DFT results

| Formula | System | Theory | Remark | Result |
|---|---|---|---|---|
| hydrogenated amorphous silicon carbide (SiC:H) with 42% H (modelled as Si40C44H60) | reaction Si-H + H2S → Si-SH + H2 of one molecule with one Si-H bond, at one 1.49 Å bond picked for a low transition state, with the attacked Si bonded to 1 H and 3 C, and the leaving H to 1 Si, at the transition state | r2SCAN+rVV10 | the glass is a bond-switching model | net atomic charge on the attacked Si (Bader) 2.68 e; q_Bader(leaving H) -0.30 e; Bader charge of the molecule-derived S -0.45 e; Bader charge on the transferred H atom 0.13 e |
| Si-rich hydrogenated amorphous silicon nitride (a-SiN:H, 13 at.% H, Si52N56H16 supercell) | reaction Si-Si + HCl → Si-Cl + H-Si of one molecule with one Si-Si bond, transition state, at a typical 2.28 Å Si–Si bond, attacked Si bonded to 2 N and 2 Si, leaving Si to 2 N and 2 Si at 86°, 102° and 119° to the bond | r2SCAN+rVV10 | the glass is a bond-switching model; other bonds change too; the highest of 2 saddles; the attacked bond doesn't fully break | net atomic charge on the attacked Si (Bader) 1.91 e; q_Bader(leaving Si) 1.47 e; Bader charge of the molecule-derived Cl -0.53 e; Bader charge on the transferred H atom -0.43 e |
| a-SiO2 (normal density, bond-switching model) | reaction Si-O + H2 → Si-H + H-O of one molecule with one Si-O bond, reaction product at one 1.64 Å bond chosen for a low-energy saddle point, where the attacked Si had 4 O neighbours and the leaving O had 2 Si, its other bond lying at 129° to this one | r2SCAN+rVV10 | the glass is a bond-switching model | net atomic charge on the attacked Si (Bader) 3.10 e; q_Bader(leaving O) -1.47 e; net atomic charge of the molecule's attacking H from Bader analysis -0.64 e; Bader charge on the transferred H atom 0.66 e |
| amorphous Hf2Si2O5N2 | reaction Si-O + HCl → Si-Cl + H-O of one molecule with one Si-O bond, at one 1.6 Å bond picked for a low transition state and for a low product, with the attacked Si bonded to 3 O and 1 N, and the leaving O to 1 Si and 1 Hf at an angle of 137° to the bond, in the product | r2SCAN+rVV10 | a learned potential made the glass; other bonds change too; the attacked bond doesn't fully break | net atomic charge on the attacked Si (Bader) 3.15 e; q_Bader(leaving O) -1.42 e; Bader charge of the molecule-derived Cl -0.73 e; Bader charge on the transferred H atom 0.66 e |
| borosilicate glass with a 4:15 molar ratio of boron to silicon (model composition Si30B8O72) | reaction Si-O + H2 → Si-H + H-O of one molecule with one Si-O bond, product of attack on a representative 1.63 Å Si–O bond, attacked Si initially coordinated by 4 O, leaving O by 2 Si at 124° to that bond | r2SCAN+rVV10 | the glass is a bond-switching model | net atomic charge on the attacked Si (Bader) 3.12 e; q_Bader(leaving O) -1.46 e; net atomic charge of the molecule's attacking H from Bader analysis -0.66 e; Bader charge on the transferred H atom 0.65 e |
| amorphous MgSiO3 | reaction Si-O + HBr → Si-Br + H-O of one molecule with one Si-O bond, at one 1.64 Å bond picked for a low transition state, with the attacked Si bonded to 4 O, and the leaving O to 1 Si and 2 Mg at angles of 116° and 134° to the bond, at the transition state | r2SCAN+rVV10 | a learned potential made the glass; other bonds change too; the highest of 2 saddles; a higher saddle may lie on the way | net atomic charge on the attacked Si (Bader) 3.23 e; q_Bader(leaving O) -1.63 e; Bader charge of the molecule-derived Br -0.18 e; Bader charge on the transferred H atom 0.15 e |
| amorphous Si:H at 10 at.% H concentration (cell composition H12Si108) | reaction Si-Si + HCl → Si-Cl + H-Si of one molecule with one Si-Si bond, at one 2.41 Å bond picked as typical, with the attacked Si bonded to 4 Si, and the leaving Si to 4 Si at angles of 90°, 107° and 118° to the bond, with the molecule beside it, before it reacts | r2SCAN+rVV10 | a learned potential made the glass | net atomic charge on the attacked Si (Bader) 0.06 e; q_Bader(leaving Si) 0.04 e; Bader charge of the molecule-derived Cl -0.48 e; Bader charge on the transferred H atom 0.20 e |
| hydrogenated amorphous silicon carbon nitride (SiCN:H) with 21 at.% H (model composition Si46N32C26H28) | reaction Si-N + HCl → Si-Cl + H-N of one molecule with one Si-N bond, at one 1.73 Å bond picked as typical, with the attacked Si bonded to 2 N and 2 C, and the leaving N to 3 Si at angles of 121° and 122° to the bond, at the transition state | r2SCAN+rVV10 | the glass is a bond-switching model; the attacked bond doesn't fully break | net atomic charge on the attacked Si (Bader) 2.90 e; q_Bader(leaving N) -2.15 e; Bader charge of the molecule-derived Cl -0.58 e; Bader charge on the transferred H atom 0.40 e |
| a-SiOₓ (x = 1.5, Si44O66 model) | reaction Si-Si + HCl → Si-Cl + H-Si of one molecule with one Si-Si bond, at one 2.42 Å bond picked for a low product, with the attacked Si bonded to 2 O and 2 Si, and the leaving Si to 2 O and 2 Si at angles of 102°, 111° and 117° to the bond, in the product | r2SCAN+rVV10 | the glass is a bond-switching model | net atomic charge on the attacked Si (Bader) 2.10 e; q_Bader(leaving Si) 2.28 e; Bader charge of the molecule-derived Cl -0.75 e; Bader charge on the transferred H atom -0.66 e |
| HfSiO4 (amorphous) | reaction Si-O + NH3 → Si-NH2 + H-O of one molecule with one Si-O bond, at one 1.59 Å bond picked for a low product, with the attacked Si bonded to 4 O, and the leaving O to 1 Si and 1 Hf at an angle of 103° to the bond, at the transition state | r2SCAN+rVV10 | a learned potential made the glass; the highest of 2 saddles | net atomic charge on the attacked Si (Bader) 3.22 e; q_Bader(leaving O) -1.40 e; Bader charge of the molecule-derived N -1.55 e; Bader charge on the transferred H atom 0.60 e |
| borophosphosilicate glass with three B and two P to 14 Si (modelled as Si28B6P4O75) | reaction Si-O + HCl → Si-Cl + H-O of one molecule with one Si-O bond, at one 1.6 Å bond picked as typical, with the attacked Si bonded to 4 O, and the leaving O to 2 Si at an angle of 138° to the bond, with the molecule beside it, before it reacts | r2SCAN+rVV10 | the glass is a bond-switching model | net atomic charge on the attacked Si (Bader) 3.26 e; q_Bader(leaving O) -1.63 e; Bader charge of the molecule-derived Cl -0.36 e; Bader charge on the transferred H atom 0.36 e |
| ZrSiO4 (amorphous) | reaction Si-O + NH3 → Si-NH2 + H-O of one molecule with one Si-O bond, transition state for attack on a representative 1.64 Å Si–O bond, attacked Si coordinated by 4 O, leaving O by 2 Si at 120° to that bond | r2SCAN+rVV10 | a learned potential made the glass; other bonds change too; the highest of 2 saddles | net atomic charge on the attacked Si (Bader) 3.22 e; q_Bader(leaving O) -1.53 e; Bader charge of the molecule-derived N -1.55 e; Bader charge on the transferred H atom 0.66 e |
| Y2Si2O7 (amorphous) | reaction Si-O + NH3 → Si-NH2 + H-O of one molecule with one Si-O bond, at one 1.61 Å bond picked for a low transition state, with the attacked Si bonded to 4 O, and the leaving O to 1 Si and 2 Y at angles of 88° and 141° to the bond, at the transition state | r2SCAN+rVV10 | a learned potential made the glass; other bonds change too; the highest of 2 saddles; the attacked bond doesn't fully break | net atomic charge on the attacked Si (Bader) 3.17 e; q_Bader(leaving O) -1.50 e; Bader charge of the molecule-derived N -1.47 e; Bader charge on the transferred H atom 0.68 e |
| amorphous SiOCN with 11 at.% H (Si40O40N18C10H14 model) | reaction Si-C + HBr → Si-Br + H-C of one molecule with one Si-C bond, at one 1.88 Å bond picked as typical, with the attacked Si bonded to 2 O, 1 N and 1 C, and the leaving C to 2 H and 2 Si at angles of 106°, 106° and 129° to the bond, with the molecule beside it, before it reacts | r2SCAN+rVV10 | the glass is a bond-switching model | net atomic charge on the attacked Si (Bader) 3.11 e; q_Bader(leaving C) -1.50 e; Bader charge of the molecule-derived Br -0.25 e; Bader charge on the transferred H atom 0.25 e |
| amorphous TiSi2O6 | reaction Si-O + H2O → Si-OH + H-O of one molecule with one Si-O bond, at one 1.61 Å bond picked as typical, with the attacked Si bonded to 4 O, and the leaving O to 2 Si at an angle of 155° to the bond, before the molecule comes | r2SCAN+rVV10 | a learned potential made the glass | net atomic charge on the attacked Si (Bader) 3.26 e; q_Bader(leaving O) -1.64 e |
| Al2SiO5 (amorphous) | reaction Si-O + HCl → Si-Cl + H-O of one molecule with one Si-O bond, product of attack on a representative 1.61 Å Si–O bond, attacked Si initially coordinated by 4 O, leaving O by 2 Si at 144° to that bond | r2SCAN+rVV10 | a learned potential made the glass; other bonds change too | net atomic charge on the attacked Si (Bader) 3.14 e; q_Bader(leaving O) -1.53 e; Bader charge of the molecule-derived Cl -0.74 e; Bader charge on the transferred H atom 0.67 e |
| fluorosilicate glass (SiOF) with 7% F (modelled as Si36F8O68) | reaction Si-O + HBr → Si-Br + H-O of one molecule with one Si-O bond, at one 1.63 Å bond picked for a low product, with the attacked Si bonded to 4 O, and the leaving O to 2 Si at an angle of 128° to the bond, with the molecule beside it, before it reacts | r2SCAN+rVV10 | the glass is a bond-switching model | net atomic charge on the attacked Si (Bader) 3.27 e; q_Bader(leaving O) -1.62 e; Bader charge of the molecule-derived Br -0.13 e; Bader charge on the transferred H atom 0.16 e |
| phosphosilicate glass with one P to eight Si (modelled as Si32P4O74) | reaction Si-O + CH3OH → Si-OCH3 + H-O of one molecule with one Si-O bond, at one 1.61 Å bond picked as typical, with the attacked Si bonded to 4 O, and the leaving O to 2 Si at an angle of 132° to the bond, in the product | r2SCAN+rVV10 | the glass is a bond-switching model | net atomic charge on the attacked Si (Bader) 3.26 e; q_Bader(leaving O) -1.50 e; Bader charge of the molecule-derived O -1.39 e; Bader charge on the transferred H atom 0.68 e |
| Si4O5N2 (amorphous) | reaction Si-O + HCl → Si-Cl + H-O of one molecule with one Si-O bond, typical bond of 1.62 Å prior to the molecule's approach, Si under attack bonded to 3 O and 1 N, departing O bonded to 2 Si, making 124° with the bond | r2SCAN+rVV10 | a learned potential made the glass | net atomic charge on the attacked Si (Bader) 3.23 e; q_Bader(leaving O) -1.63 e |
| organosilicate glass (SiCOH) with one methyl group to each Si (modelled as Si22C22O33H66) | reaction Si-CH3 + H2S → Si-SH + CH4 of one molecule with one Si-CH3 bond, at one 1.84 Å bond picked for a low transition state, with the attacked Si bonded to 3 O and 1 C, and the leaving C to 3 H and 1 Si at angles of 111°, 111° and 112° to the bond, in the product | r2SCAN+rVV10 | the glass is a bond-switching model | net atomic charge on the attacked Si (Bader) 3.12 e; Bader charge of the molecule-derived S -0.69 e |